Calculated properties

Formula	Symmetry	Case	Theory	Remark	Result	experimental value
Sr<sub>4</sub>IrAg<sub>3</sub> intermetallic	R-3m, #166	-	optB86b-vdW	-	computed electronic band gap 0.00 eV	-
rubidium thallium bromide (Rb<sub>2</sub>TlBr<sub>3</sub>)	Immm, #71	-	DFT (r2SCAN)	-	Θ<sub>D</sub> (elastic) 124.0 K	-
Ga2 S1 Te1	P-6m2, #187	P3m1 order with 0% unlike pairs	MACE-MPA-0+D3(BJ) (machine-learned potential)	-	V/N 25.1 Å3/atom	-
Ti3NiTe6	R-3	-	AM05	-	computed electronic band gap 0.00 eV	-
Ga8P4As3Sb	P3m1	-	PET-OMAD-S (machine-learned potential)	-	V/N 22.0 Å3/atom	-
Ga4NPAs2	P3m1	-	MS-PBEl	-	electronic DOS in a window of about ±0.2 eV centered on the Fermi energy 0.066 states/eV per atom	-
calcium zirconium tin sulfide (Ca<sub>2</sub>ZrSnS<sub>6</sub>)	P2<sub>1</sub>/c, #14	+1.6% biaxial strain in the (001) plane	HSE06@PBE	-	computed minimum direct energy gap 1.414 eV	-
C<sub>8</sub>H<sub>9</sub>N<sub>3</sub>O<sub>2</sub>Se<sub>2</sub>	P-1, #2	on the lattice of C8H9N3O2S2	DFT (LDA)	-	computed electronic band gap 2.15 eV	-
nickel antimonide (Ni<sub>3</sub>Sb)	P6<sub>3</sub>/mmc, #194	at 10 GPa	MS1	-	electronic DOS in a window of about ±0.2 eV centered on the Fermi energy 0.675 states/eV per atom	-
cesium lead fluoride (Cs<sub>2</sub>PbF<sub>6</sub>)	Fm-3m, #225	on the lattice of Cs2SnF6	RS-DDH	-	computed electronic band gap 8.39 eV	-
RePd2Co	I4/mmm	-	DFT (PBEsol)	-	electronic DOS in a window of about ±0.2 eV centered on the Fermi energy 0.972 states/eV per atom; average Fermi velocity 3.341 10⁵ m/s; shear modulus (VRH average) 125.5 GPa; polycrystalline Young's modulus (Hill) 327.9 GPa; c<sub>11</sub> 374.3 GPa; c<sub>12</sub> 260.0 GPa	-
strontium lead sulfide (Sr<sub>3</sub>PbS<sub>4</sub>)	P4/mmm, #123	-	DFT (r2SCAN)	-	V/N 27.4 Å3/atom	-
Ge1 I3	R-3, #148	at 8 GPa	rev-vdW-DF2	-	V/N 30.2 Å3/atom	-
hafnium manganese antimonide (HfMn<sub>2</sub>Sb<sub>2</sub>)	I4/mmm, #139	-	r²SCAN+SOC	-	computed electronic band gap 0.00 eV	-
C26H8F4N4S2	P21/c	at 0.5 GPa	HSE06+D3	-	computed minimum direct energy gap 0.771 eV; hole effective mass m<sub>h</sub>* harmonically averaged over directions 3.079 m0	-
theta-TaN	P-6m2, #187	+2.25% shear strain between [1-100] and [11-20]	DFT (r2SCAN)	-	computed electronic band gap 0.00 eV	unstrained TaN (ε, hexagonal B35): band gap = 0 eV (a metal, no gap)
C4 Mo1 Nb1 Si2	P3m1, #156	P3m1 order with 10% unlike pairs	hybrid DFT (HSE06)	doubtful: it includes the strain energy of another functional's geometry	ΔE<sub>f</sub> 0.12 eV per atom	-
C10H10Cl4N2Zn	P21/c	-	HSE06+D3(BJ)	doubtful: the cell isn't fully relaxed	computed minimum direct energy gap 3.432 eV; hole effective mass m<sub>h</sub>* harmonically averaged over directions 4.398 m0	-
MnIr<sub>2</sub>Sn intermetallic	Fm-3m, #225	-	MACE-MPA-0 (machine-learned potential)	-	wavenumber of the lowest-lying optical phonon at the Brillouin zone centre (negative if imaginary) 107.1 cm^-1	-
β-InSe	P6<sub>3</sub>/mmc, #194	+1% biaxial strain in the (0001) plane	r²SCAN+D4	-	strain energy 1.421 meV atom⁻¹; mean in-plane stress (negative in compression) 0.798 GPa	-
C<sub>6</sub>H<sub>3</sub>Cl<sub>3</sub>	C2/c, #15	-0.8% biaxial strain in the (001) plane	r²SCAN+D3(BJ)	-	average electron effective mass 3.75 m0	-
As6 Ge3 Mg4 P2 Si1	P1, #1	-	DFT (r2SCAN)	doubtful	average electron effective mass 0.68 m0	-
As1 Ga5 In1 Sb5	P3m1, #156	-	PET-MAD-S 1.6 (machine-learned potential)	-	V/N 28.8 Å3/atom	-
cubic BaSnO<sub>3</sub>	Pm-3m, #221	at 2 GPa	DFT (r2SCAN)	-	a 4.119 angstrom; density 7.226 g/cm^3; mean nearest-neighbor separation 2.230 angstrom; average distance from the Sn site to its 6 nearest neighbors 2.059 angstrom	BaSnO3 (Pm-3m) at ambient pressure: density = 7.24 g/cm³; BaSnO3 (cubic perovskite, Pm-3m) at ambient pressure: a = 4.108 Å
N2 Se1 Ti2	P6<sub>3</sub>/mmc, #194	-	DFT (r2SCAN)	-	V/N 12.8 Å3/atom	-
Cd6 S2 Se1 Te3	Cm, #8	+1% biaxial strain in the (001) plane	DFT (r2SCAN)	-	hole effective mass m<sub>h</sub>* harmonically averaged over directions 0.242 m0; strain energy 0.872 meV atom⁻¹; mean in-plane stress (negative in compression) 0.537 GPa	-
Cu2 S2 Te1 Ti1	Imm2, #44	-	DFT (PBEsol)	doubtful: the gap is so narrow that the bands may be inverted	average electron effective mass 3.75 m0	-
ZrPt<sub>2</sub>Ni intermetallic	I4/mmm, #139	-	hybrid DFT (HSE06)	-	K<sub>0</sub> 222 GPa	-
Hf3Mn3Ru4Ir2	P4/mmm	-	SevenNet-l3i5 (machine-learned potential)	-	c<sub>44</sub> 52.53 GPa; ν (Hill average) 0.373; longitudinal wave velocity of the polycrystalline aggregate 4.420 km s⁻¹; transverse sound velocity v<sub>t</sub> of the polycrystalline aggregate 1.991 km s⁻¹; Θ<sub>D</sub> (elastic) 266.2 K	-
rubidium magnesium cadmium fluoride (Rb<sub>2</sub>MgCdF<sub>6</sub>)	Fm-3m, #225	-1% biaxial strain in the (001) plane	r²SCANh	-	computed electronic band gap 6.98 eV	-
iron niobium oxide (FeNb<sub>2</sub>O<sub>6</sub>)	P4<sub>2</sub>/mnm, #136	-	hybrid DFT (HSE06)	-	density 5.410 g/cm^3; mean nearest-neighbor separation 1.982 angstrom; a 4.770 angstrom; c lattice constant 9.111 angstrom; average distance from the Fe site to its 6 nearest neighbors 2.137 angstrom	-
GeSi6C	Amm2	-	DFT (LDA)	-	V/N 17.3 Å3/atom	-